Simulation summary

Within SG4, the (101) surface plane of TaW4Mo5 (P4/mmm, no. 123) (12.4 Å thick layer) (remark: doubtful) is found to have an average DOS within approximately ±0.2 eV of the Fermi level of 0.694 states/eV per atom.
Within HISS, the (010) surface of Ga2AlBAs4 (Cm) (9.6 Å film) is found to have a calculated bandgap energy of 1.47 eV.
The (11-20) surface plane of In3GaP2Sb2 (R3m, no. 160) (10.8 Å thick layer) was studied in r2SCAN, where its electron affinity equals 3.95 eV.
Within HSE12s, the (100) surface plane of Pd5Zn2Si (Pbam, no. 55) (8.1 Å thick layer) is found to have a workfunction of 4.43 eV.
Within TASK, neutral interstitial Ca (Ca_i) in Ca6ZrSe8 (Fm-3m, no. 225) (30-atom supercell) (remark: doubtful) is found to have a net magnetic moment of the simulation cell (spin only) of 2 μB.
Within r2SCAN, Ni2C (I4/mcm, no. 140) is found to have an average volume per atom of 8.7 A^3/atom.
The (311) surface of L12 MnPt3 (Pm-3m) (7.0 Å film) was studied in HSE06, where its average DOS within approximately ±0.2 eV of the Fermi level equals 0.554 states/eV per atom, its degree of spin polarisation around EF equals -7.68 % and its largest atomic spin magnetic moment equals 4.462 μB.
Within vdW-DF, HfTaSe2Te2 (Cm, no. 8) is found to have an average DOS within approximately ±0.4 eV of the Fermi level of 0.472 states/eV per atom.